Calculations on an isolated neutral Ne–Nb atom pair (lowest-energy state found, with respect to the isolated atoms) with scalar-relativistic CCSD(T) (remark: not checked against measurements) yield an interaction energy (0.7 Å apart) of 268.2 eV, an interaction energy (0.8 Å apart) of 160.4 eV, an interaction energy (0.9 Å apart) of 101.2 eV, an interaction energy (1 Å apart) of 66.44 eV, an interaction energy (1.1 Å apart) of 44.42 eV and an interaction energy (1.2 Å apart) of 29.80 eV.
With scalar-relativistic ωB97M-V, we obtain for an isolated neutral Cl–Cd atom pair (lowest-energy state found, with respect to the isolated atoms) (remark: not checked against measurements) an interaction energy (1.3 Å apart) of 34.16 eV, an interaction energy (1.4 Å apart) of 22.11 eV, an interaction energy (1.5 Å apart) of 13.83 eV, an interaction energy (1.6 Å apart) of 8.155 eV, an interaction energy (1.8 Å apart) of 1.743 eV and an interaction energy (2 Å apart) of -0.977 eV.
With scalar-relativistic LDA, we obtain for an isolated neutral B–O atom pair (lowest-energy state found, with respect to the isolated atoms) (remark: not checked against measurements) an interaction energy (0.6 Å apart) of 64.70 eV, an interaction energy (0.7 Å apart) of 28.52 eV, an interaction energy (0.8 Å apart) of 8.538 eV, an interaction energy (0.9 Å apart) of -2.046 eV and an interaction energy (1 Å apart) of -7.293 eV.
With scalar-relativistic r²SCAN, we obtain for an isolated pair of neutral Tc and Rh atoms (lowest electronic state found, relative to the separate atoms) (remark: not checked against measurements) an interaction energy (0.3 Å apart) of 11338.9 eV, an interaction energy (0.35 Å apart) of 7792.1 eV, an interaction energy (0.4 Å apart) of 5391.0 eV, an interaction energy (0.45 Å apart) of 3806.9 eV, an interaction energy (0.5 Å apart) of 2780.6 eV and an interaction energy (0.6 Å apart) of 1584.3 eV.
With scalar-relativistic MP2, we obtain for an isolated pair of neutral Fe and Pt atoms (lowest electronic state found, relative to the separate atoms) (remark: not checked against measurements) an interaction energy (0.3 Å apart) of 11055.8 eV, an interaction energy (0.35 Å apart) of 7306.2 eV and an interaction energy (0.9 Å apart) of 242.9 eV.
Calculations on an isolated neutral K–Mn atom pair (lowest-energy state found, with respect to the isolated atoms) with scalar-relativistic Hartree-Fock (remark: not checked against measurements) yield an interaction energy (3 Å apart) of 0.631 eV and an interaction energy (3.25 Å apart) of 0.324 eV.
With scalar-relativistic r²SCAN, we obtain for an isolated neutral Sc–Sn atom pair (lowest-energy state found, with respect to the isolated atoms) (remark: not checked against measurements) an interaction energy (0.6 Å apart) of 1027.7 eV, an interaction energy (0.7 Å apart) of 595.8 eV, an interaction energy (0.8 Å apart) of 366.7 eV, an interaction energy (0.9 Å apart) of 237.3 eV, an interaction energy (1 Å apart) of 159.0 eV and an interaction energy (1.1 Å apart) of 108.1 eV.
With scalar-relativistic LDA, we obtain for an isolated neutral Ne–Cl atom pair (lowest-energy state found, with respect to the isolated atoms) (remark: not checked against measurements) an interaction energy (0.4 Å apart) of 812.7 eV, an interaction energy (0.45 Å apart) of 618.1 eV, an interaction energy (0.5 Å apart) of 475.1 eV, an interaction energy (0.6 Å apart) of 268.1 eV, an interaction energy (0.7 Å apart) of 152.5 eV and an interaction energy (0.8 Å apart) of 89.94 eV.
With scalar-relativistic Hartree-Fock, we obtain for an isolated pair of neutral Be and Xe atoms (lowest electronic state found, relative to the separate atoms) (remark: not checked against measurements) an interaction energy (0.9 Å apart) of 87.68 eV, an interaction energy (1 Å apart) of 62.06 eV, an interaction energy (1.1 Å apart) of 44.44 eV, an interaction energy (1.2 Å apart) of 31.84 eV, an interaction energy (1.3 Å apart) of 22.78 eV and an interaction energy (1.4 Å apart) of 16.31 eV.
With scalar-relativistic PBE0, we obtain for an isolated neutral As–Cs atom pair (lowest-energy state found, with respect to the isolated atoms) (remark: not checked against measurements) an interaction energy (0.3 Å apart) of 10587.0 eV, an interaction energy (0.35 Å apart) of 7195.4 eV, an interaction energy (0.4 Å apart) of 5002.7 eV, an interaction energy (0.45 Å apart) of 3522.3 eV, an interaction energy (0.5 Å apart) of 2566.5 eV and an interaction energy (0.6 Å apart) of 1465.2 eV.
With scalar-relativistic PBE0, we obtain for an isolated pair of neutral Sb and Os atoms (lowest electronic state found, relative to the separate atoms) (remark: not checked against measurements; lacks spin-orbit coupling, which matters here) an interaction energy (1.8 Å apart) of 5.834 eV, an interaction energy (2 Å apart) of -0.167 eV and an interaction energy (2.2 Å apart) of -2.128 eV.
Calculations on an isolated neutral Fe–In atom pair (lowest-energy state found, with respect to the isolated atoms) with scalar-relativistic r²SCAN (remark: not checked against measurements) yield an interaction energy (0.7 Å apart) of 600.6 eV, an interaction energy (0.8 Å apart) of 363.3 eV, an interaction energy (0.9 Å apart) of 231.6 eV, an interaction energy (1 Å apart) of 150.2 eV, an interaction energy (1.1 Å apart) of 98.45 eV and an interaction energy (1.2 Å apart) of 64.24 eV.
With scalar-relativistic PBE0, we obtain for an isolated neutral S–Ti atom pair (lowest-energy state found, with respect to the isolated atoms) (remark: not checked against measurements) an interaction energy (1.6 Å apart) of 0.299 eV and an interaction energy (1.8 Å apart) of -3.645 eV.
Calculations on an isolated neutral Ar–Kr atom pair (lowest-energy state found, with respect to the isolated atoms) with scalar-relativistic PBE0 (remark: the same calculation in r2SCAN missed its lab check on noble gases' repulsion below 80 eV) yield an interaction energy (0.2 Å apart) of 11815.8 eV, an interaction energy (0.25 Å apart) of 7227.6 eV, an interaction energy (0.3 Å apart) of 4711.1 eV, an interaction energy (0.35 Å apart) of 3253.5 eV, an interaction energy (0.4 Å apart) of 2351.3 eV and an interaction energy (0.45 Å apart) of 1713.6 eV.
Calculations on an isolated neutral B–La atom pair (lowest-energy state found, with respect to the isolated atoms) with scalar-relativistic LDA (remark: not checked against measurements) yield an interaction energy (0.15 Å apart) of 9249.0 eV, an interaction energy (0.2 Å apart) of 5336.1 eV, an interaction energy (0.25 Å apart) of 3298.2 eV, an interaction energy (0.3 Å apart) of 2167.0 eV, an interaction energy (0.35 Å apart) of 1503.0 eV and an interaction energy (0.4 Å apart) of 1083.5 eV.
Calculations on an isolated neutral Sn–La atom pair (lowest-energy state found, with respect to the isolated atoms) with scalar-relativistic LDA (remark: not checked against measurements) yield an interaction energy (0.8 Å apart) of 748.0 eV, an interaction energy (0.9 Å apart) of 472.3 eV, an interaction energy (1 Å apart) of 301.9 eV, an interaction energy (1.1 Å apart) of 197.8 eV, an interaction energy (1.2 Å apart) of 133.3 eV and an interaction energy (1.3 Å apart) of 91.57 eV.
With scalar-relativistic CCSD(T), we obtain for an isolated pair of neutral K and Hf atoms (lowest electronic state found, relative to the separate atoms) (remark: not checked against measurements; lacks spin-orbit coupling, which matters here) an interaction energy (1.6 Å apart) of 15.42 eV, an interaction energy (1.8 Å apart) of 7.715 eV, an interaction energy (2 Å apart) of 4.007 eV, an interaction energy (2.2 Å apart) of 2.201 eV, an interaction energy (2.4 Å apart) of 1.237 eV and an interaction energy (2.6 Å apart) of 0.676 eV.
With scalar-relativistic Hartree-Fock, we obtain for an isolated pair of neutral K and Mo atoms (lowest electronic state found, relative to the separate atoms) (remark: not checked against measurements) an interaction energy (2 Å apart) of 5.046 eV, an interaction energy (2.2 Å apart) of 3.042 eV, an interaction energy (2.4 Å apart) of 1.872 eV, an interaction energy (2.6 Å apart) of 1.145 eV, an interaction energy (2.8 Å apart) of 0.677 eV and an interaction energy (3 Å apart) of 0.375 eV.
Calculations on an isolated neutral O–Cu atom pair (lowest-energy state found, with respect to the isolated atoms) with scalar-relativistic LDA (remark: not checked against measurements) yield an interaction energy (0.9 Å apart) of 42.72 eV, an interaction energy (1 Å apart) of 23.25 eV, an interaction energy (1.1 Å apart) of 11.11 eV, an interaction energy (1.2 Å apart) of 3.761 eV, an interaction energy (1.3 Å apart) of -0.475 eV and an interaction energy (1.4 Å apart) of -2.771 eV.
With scalar-relativistic PBE0, we obtain for an isolated neutral Ar–Mn atom pair (lowest-energy state found, with respect to the isolated atoms) (remark: not checked against measurements) an interaction energy (3 Å apart) of 0.197 eV, an interaction energy (3.25 Å apart) of 0.101 eV and an interaction energy (3.5 Å apart) of 0.047 eV.
Calculations on an isolated neutral Ar–Cd atom pair (lowest-energy state found, with respect to the isolated atoms) with scalar-relativistic ωB97M-V (remark: not checked against measurements) yield an interaction energy (3.5 Å apart) of 0.020 eV.
With scalar-relativistic LDA, we obtain for an isolated neutral Ni–Sb atom pair (lowest-energy state found, with respect to the isolated atoms) (remark: not checked against measurements) an interaction energy (2.2 Å apart) of -3.488 eV.
With scalar-relativistic MP2, we obtain for an isolated neutral Be–Na atom pair (lowest-energy state found, with respect to the isolated atoms) (remark: not checked against measurements) an interaction energy (0.6 Å apart) of 91.88 eV, an interaction energy (0.7 Å apart) of 54.92 eV, an interaction energy (0.8 Å apart) of 34.34 eV, an interaction energy (0.9 Å apart) of 22.67 eV, an interaction energy (1 Å apart) of 15.84 eV and an interaction energy (1.1 Å apart) of 11.67 eV.
With scalar-relativistic CCSD(T), we obtain for an isolated neutral Fe–Sr atom pair (lowest-energy state found, with respect to the isolated atoms) (remark: not checked against measurements) an interaction energy (1 Å apart) of 105.6 eV, an interaction energy (1.1 Å apart) of 65.24 eV, an interaction energy (1.2 Å apart) of 40.89 eV, an interaction energy (1.3 Å apart) of 25.80 eV, an interaction energy (1.4 Å apart) of 16.46 eV and an interaction energy (1.5 Å apart) of 10.78 eV.